| compound | symmetry | case | theory | remark | E_ord (MLIP-CE, scaled to DFT) [meV atom⁻¹] |
|---|---|---|---|---|---|
| Li5MgIn2 | R-3m, No. 166 | pair: Li Mg | PET-MAD, in a cluster expansion on structures that the potential relaxed and DFT didn't | not scaled to DFT | -1 |
| Ca3ScPd4 | P4/mmm, No. 123 | pair: Ca Sc | PET-MAD, in a cluster expansion on structures that the potential relaxed and DFT didn't | not scaled to DFT | 12 |